crystal & space group & theory & bulk modulus [GPa] \\
\hline
Ni3Ge2 & P-6m2, hexagonal & DFT-PBEsol & 179 \\